DFT results

amorphous HfO<sub>2</sub> with 6.7×10¹⁴ OH/cm², reaction O-[C4H12NSi]* + Hf(NMe2)4 → O-Hf(NMe2)3* + [C4H12NSi]NMe2 (Hf(NMe2)4 = tetrakis(dimethylamido)hafnium) at a full inhibitor layer of bis(dimethylamino)dimethylsilane (bound by SiMe2(NMe2)2 + H* → SiC4H12N* + C2H7N; 1.7 per nm²), less one molecule per cell,, 1.19 nm² surface unit cell | HSE06-D3(BJ)//r²SCAN+rVV10 (remark: not checked against measurements; one patch of a glass that a learned potential made; other bonds change too) | reaction energy (from the separated reactants to the adsorbed products) -1.49 eV
bare Cu(111), reaction SiH(NMe2)3 → SiH(NMe2)2* + NMe2* (SiH(NMe2)3 = tris(dimethylamino)silane), 0.88 nm² cell, gas at 10 Pa | transition-state theory on r²SCAN+rVV10 (remark: this method missed its lab check on sticking probabilities; the product can fall back, so it assumes a further step that takes 1 s; with estimated vibrations) | log10 of the net rate per site in s⁻¹, ignoring competing reactions (150 °C) -4.3 | log10 of the net rate per site in s⁻¹, ignoring competing reactions (250 °C) -6.5 | log10 of the net rate per site in s⁻¹, ignoring competing reactions (350 °C) -8.0 | log10 of the net rate per site in s⁻¹, ignoring competing reactions (450 °C) -9.0
fragmentation of the adsorbed aluminum amidinate Al(Me-amd)(C<sub>2</sub>H<sub>5</sub>)<sub>2</sub> into adsorbed Al(Me-amd)(C<sub>2</sub>H<sub>5</sub>) and adsorbed C<sub>2</sub>H<sub>5</sub> on CoAl(110) terminated by a plane of aluminum and cobalt atoms, Me-amd: N,N'-dimethylacetamidinate | r²SCAN+rVV10//rev-vdW-DF2 (remark: the same calculation in rev-vdW-DF2 missed its lab check; the slab's lower magnetic state isn't used) | activation barrier from the adsorbed reactant 0.14 eV | energy of the transition state relative to the gas-phase reactant -2.05 eV
InGaZnO4 [P2/m], N on O's site next to N on O's site, with its cations ordered, in its lowest form at each charge | r2SCAN (remark: the pair may not be bound; not checked against measurements) | lowest principal value of the elastic dipole (positive if it expands the crystal) (charge -2, Fermi level at the valence band top) -2.9 eV | middle principal value of the elastic dipole (positive if it expands the crystal) (charge -2, Fermi level at the valence band top) 5.5 eV | highest principal value of the elastic dipole (positive if it expands the crystal) (charge -2, Fermi level at the valence band top) 5.6 eV
α-cristobalite SiO2(101) with 4.9 single silanols per nm², Cl atom (bonded to Al; one of 5 alike) of intact adsorbed Al2Cl6, coverage 0.61 per nm² | PBEsol ΔSCF on r²SCAN+rVV10 geometries (remark: not checked against measurements; partly dissociated, with a bond stretched by over 18%; at best metastable, as a reacted form is lower) | core-level Cl 2p3/2 binding-energy shift (relative to Cl bonded to Al in gaseous Al2Cl6) -0.95 eV
gas-phase insertion reaction of SiH<sub>2</sub> with CoCl<sub>2</sub> giving Co(SiH<sub>2</sub>Cl)Cl | PBE0-D3(BJ)//ωB97X-D3(BJ) (remark: the same calculation in ωB97M-V missed its lab check on transition metals' reaction enthalpies; the bond is only partly broken in the product) | reaction enthalpy at 298 K -195.7 kJ/mol
bare NiSi(010), in the setting Pnma, whose b is the shortest axis, S atom (bonded to C, and to Si and Ni of the surface) of intact adsorbed COS, coverage 0.89 per nm² | r²SCAN ΔSCF on r²SCAN+rVV10 geometries (remark: not checked against measurements; the thin slab distorts; the surface is metastable, as it has a lower form) | core-level S 2p3/2 binding-energy shift (relative to S bonded to C in gaseous COS, after adding the adsorbate-free surface's work function) -3.63 eV | initial-state part of the S 2p3/2 shift (relative to S bonded to C in gaseous COS, after adding the adsorbate-free surface's work function) 0.33 eV | final-state (screening) part of the S 2p3/2 shift (relative to S bonded to C in gaseous COS, after adding the adsorbate-free surface's work function) -3.96 eV
gaseous TaCl4(NEt2)⁺, doublet, cation of: tetrachloro(diethylamido)tantalum | ωB97X-D3(BJ) (remark: the ion is at best metastable) | Hirshfeld charge on the Ta atom 0.66 e | least positive Hirshfeld charge on one Cl atom -0.07 e | most positive Hirshfeld charge on one Cl atom 0.00 e | Hirshfeld charge on the diethylamido ligand 0.48 e | Hirshfeld spin population on the Ta atom -0.01 | lowest Hirshfeld spin population on one Cl atom 0.00
electron-induced loss of a singly charged fluorine cation from gas-phase OsO<sub>3</sub>F<sub>2</sub> leaving neutral OsO<sub>3</sub>F and 2 free electrons | ωB97M-V//ωB97X-D3(BJ) (remark: not checked against measurements) | thermochemical threshold energy at 0 K 20.28 eV
bare Ge(100), with buckled dimers (p(2×2)), N atom (in C6H18HfN3; bonded to 2 C and Hf; one of 2 alike) of the adsorbed product of the step Hf(NMe2)4 → Hf(NMe2)3* + NMe2*, coverage 0.78 per nm² | HSE06 ΔSCF on r²SCAN+rVV10 geometries (remark: not checked against measurements; the product may have lower forms) | core-level N 1s binding-energy shift (relative to N bonded to 2 C and Hf in gaseous Hf(NMe2)4) 0.21 eV
4H-polytype SiC, (0001) surface with bilayer steps, remaining dangling bonds terminated by H, reaction SiH2Cl2(g) → SiHCl2* + H* (dissociative adsorption) at two neighbouring atoms of a step's edge (bare C and bare C), surface cell area 2.62 nm² | RPBE//r²SCAN+rVV10 (remark: r2SCAN+rVV10 missed its lab check on barriers; a spin crossing wasn't calculated) | activation barrier (from the adsorbed state) 0.38 eV | transition-state energy (relative to the separated reactants) 0.56 eV | reverse barrier 3.22 eV | overall barrier (largest rise from any state to a later one) 0.56 eV
H at the coincidence interface of Mo(110) with β-Si3N4(0001), one solute atom per 1.05 nm², matched at 15:2 surface cells, rotated by 19.5°, Si3N4 strained by 3.6% and 1.5% | PBEsol (remark: the same calculation in r2SCAN missed its lab check; an idealized interface, with no sites tried inside the Si3N4; the fracture surfaces are metastable) | Rice-Wang change in the work of separation per solute atom (negative if embrittling) (solute on the Mo fracture surface) -0.32 eV
amorphous Na2Si2O5, reaction Na-O + H2O → Na-OH + H-O of one molecule with one Na-O bond, at one 2.23 Å bond picked as typical, with the attacked Na bonded to 5 O, and the leaving O to 1 Si and 3 Na at angles of 97°, 97° and 134° to the bond | r²SCAN+rVV10 (remark: not checked against measurements; a learned potential made the glass; other bonds change too; the search is unsure in glasses with a metal) | energy of the molecule beside the bond before it reacts (relative to the free gas and the empty glass) -1.09 eV
gaseous CoCl2(SMe2), name: dichloro(dimethyl sulfide)cobalt | r²SCAN-D4//ωB97X-D3(BJ) (remark: not checked against measurements) | vertical ionization energy 8.48 eV | vertical electron affinity 1.73 eV | adiabatic electron affinity 1.83 eV | anion vertical detachment energy 2.00 eV
CuAu-I ordered As<sub>2</sub>GaIn [P-4m2], antisite In on the As sublattice, spin magnetic moments of 1 and 0 μB in charge states +1 and 0, respectively | HISS (remark: such values missed their lab check) | emission width at 0 K (electron capture at charge +1) 0.12 eV
Sn_Mo in the outermost atomic layer of Mo(111) | BEEF-vdW on rescaled rev-vdW-DF2 geometries (remark: the same calculation in rev-vdW-DF2 missed its lab check on pure metals) | substitution energy (Sn taken from solid α-Sn, Mo returned to solid Mo) -1.79 eV | segregation energy (from the like site 5.2 Å deep, negative if this site is favored) -2.90 eV
beta-N<sub>4</sub>Si<sub>3</sub>, Ag at an interstitial site, spin magnetic moments of 0 and 1 μB in charge states -1 and -2, respectively | HISS (remark: one charge is never the lowest (negative U); one vibration describes it poorly; from an extrapolated curve; such values missed their lab check) | Huang Rhys factor (charge -2, from the geometry of charge -1) 55
[Mn(HPO<sub>4</sub>)(H<sub>2</sub>O)<sub>5</sub>]⁰(aq), octahedral, sextet, ligand bound by 1 phosphoryl O, protonated at phosphoryl O; ligand, in any protonation state: phosphate | B3LYP-D4/C-PCM with 12 explicit outer waters | mean bond length from Mn to the ligand's phosphoryl O 2.128 Å | mean bond length from Mn to water 2.241 Å | number of hydrogen bonds donated to the outer waters 9 | number of hydrogen bonds accepted from the outer waters 6
cubic BN, B vacancy, charge state -3, free-carrier scattering neglected, defect concentration 1 × 10²⁰ cm⁻³ | PBEsol (partly with r²SCAN force constants) + T-matrix and Boltzmann transport (remark: the same calculation in r2SCAN missed its lab check on dopants that give free carriers; the defect's scattering is probably a little low; a lower structure may have been missed; this charge state may not be the stable one) | reduction of the lattice thermal conductivity at 300 K 47 % | added thermal resistivity at 300 K 1.0 m K/kW
the gas-phase dissociation IrCp(CO)(OH2) → IrCp(OH2) + CO | B2GP-PLYP-D3(BJ)//ωB97X-D3(BJ) (remark: not checked against measurements; a ground state's spin is unsure) | bond dissociation energy at 0 K 3.17 eV
reaction Ru(tmm)(CO)2* → Ru(tmm)(CO)* + CO* on Ru(10-11), tmm: trimethylenemethane | optB88-vdW//rev-vdW-DF2 (remark: the same calculation in rev-vdW-DF2 missed its lab check) | activation barrier from the adsorbed reactant 0.26 eV
gaseous AlHF, name: fluorohydridoaluminium | binary-encounter-Bethe (BEB) theory on Hartree-Fock orbitals with an ωB97M-V threshold (remark: not checked against measurements) | total electron-impact ionization cross section at 10 eV 0.263 Å² | total electron-impact ionization cross section at 12 eV 0.568 Å² | total electron-impact ionization cross section at 15 eV 1.07 Å² | total electron-impact ionization cross section at 20 eV 2.01 Å² | total electron-impact ionization cross section at 30 eV 3.32 Å² | total electron-impact ionization cross section at 50 eV 4.22 Å²
rutile TiO2 with 2 Ga for Ti and 1 O vacancy in 8 formula units, lowest arrangement found, (110) film at -2% biaxial strain, space group Cm, the ideal rutile cell's axes a ≤ b | PBEsol (remark: not checked against measurements; for one orientation of the dopants) | lattice constant a 4.590 Å | lattice constant b 4.590 Å | lattice constant c 2.909 Å | volume per formula unit 30.57 Å³ | largest deviation of a cell angle from 90° 4.0 degrees
otherwise clean Si(001)-2×1 with rebonded SB steps, reaction H* + H* → H2(g) (recombinative desorption) at the two atoms of the upper terrace's last dimer (Si-H and Ge-H), 4.73 nm² cell | rev-vdW-DF2//r²SCAN+rVV10 (remark: not checked against measurements; a structure isn't fully relaxed; its electronic state is in doubt; the steps were kept buckled, though a level form with spins is lower in some methods) | reaction energy (to the adsorbed products, before desorption) 1.41 eV
initially bare Si(100), with buckled dimers (p(2×2)), after adding 10.2 Cl per nm², one impact of a neutral 25 eV Ar atom, incident along the normal, on a line that passes 1.55 Å from Cl 0.7 Å below the top and 1.81 Å from Cl 1.9 Å below the top, slab at 0 K | r²SCAN+rVV10 on r²SCAN geometries (remark: not checked against measurements; one trajectory, not a mean) | lasting energy change (of the relaxed slab and whatever left it, at rest, over the untouched slab and the free projectile) 2.31 eV
beta-Ga2O3 [C2/m], N on O's site next to Sn on Ga's site, charge 0, on the O site with 4 Ga at 1.87 to 2.07 Å and the Ga site with 6 O at 1.94 to 2.07 Å, atom: N with 3 Ga at 1.87 to 2.00 Å and 1 Sn at 2.06 Å, part of the defect | r²SCAN ΔSCF (remark: such values missed their lab check) | core-level N 1s binding-energy shift (relative to N on O's site at charge -1) 0.75 eV | initial-state part of the N 1s shift (relative to N on O's site at charge -1) 0.79 eV | final-state (screening) part of the N 1s shift (relative to N on O's site at charge -1) -0.04 eV
bare W(110), reaction HfCl4 → HfCl3* + Cl* at a full inhibitor layer of ethanol (bound by EtOH → C2H5O* + ½ H2; 6.7 per nm²), 1.48 nm² cell | r²SCAN+rVV10 (remark: includes a rearrangement of the surface; the inhibitors move aside, over an unknown barrier) | reacting Hf-Cl distance at the transition state 3.23 Å | reacting Cl-W distance at the transition state 2.80 Å
clean AlN(10-10), F atom (bonded to Al of the surface; F-surface Al 1.69 Å; one of 2 alike) of reacted SF6 (split into F3S (on N) and 3 × F (on Al)), 1.08 nm⁻² coverage | PBEsol ΔSCF on r²SCAN+rVV10 geometries (remark: its lab check passed, but had no case like this; other products may be lower) | core-level F 1s binding energy (from the vacuum level of the adsorbate-free surface, calibrated to one measured line) 689.77 eV
amorphous Al<sub>2</sub>O<sub>3</sub> with 7.2×10¹⁴ OH/cm², reaction O-[C3H9Si]* + Ru(EtCp)2 → O-Ru(EtCp)* + [C3H9Si]EtCp (Ru(EtCp)2 = bis(ethylcyclopentadienyl)ruthenium) at a full inhibitor layer of (dimethylamino)trimethylsilane (bound by SiMe3(NMe2) + H* → SiC3H9* + C2H7N; 2.7 per nm²), 1.11 nm² supercell, gas pressure 10 Pa | transition-state theory on optB88-vdW//r²SCAN+rVV10 (remark: not checked against measurements; a higher saddle may lie on the way; from a constrained structure, not a true saddle; one patch of a glass that a learned potential made; the slab has a lower form; with estimated vibrations) | log10 of the net rate per site in s⁻¹, ignoring competing reactions (150 °C) -40.5 | log10 of the net rate per site in s⁻¹, ignoring competing reactions (250 °C) -33.2 | log10 of the net rate per site in s⁻¹, ignoring competing reactions (350 °C) -28.3
defect-free freestanding 1H-MoS<sub>2</sub> monolayer with one O atom on it | transition-state theory on RPBE-D3(0) on r²SCAN+rVV10 geometries (remark: not checked against measurements; bonds of the sheet break open; rough, by a factor of ten or more; no tunnelling) | log10 of the rate of crossing the barrier through the sheet in s⁻¹ (from where it lands, 25 °C) -48.8 | log10 of the rate of crossing the barrier through the sheet in s⁻¹ (from where it lands, 400 °C) -14.6
gas-phase dissociation Mo(OEt)⁻ → Mo + OEt⁻ | ωB97M-V//ωB97X-D3(BJ) (remark: not checked against measurements) | dissociation energy at 0 K 2.20 eV
clean Ir(111), I atom (bonded to 3 Ir of the surface) of reacted HfI4 (split into HfI3 (on Ir) and I (on Ir)), 0.98 nm⁻² coverage | r²SCAN+rVV10 (remark: other products may be lower) | shortest bond length I-Ir (to the surface) 2.69 Å | longest bond length I-Ir (to the surface) 2.73 Å | height above the adsorbate-free surface's top heavy atom 2.2 Å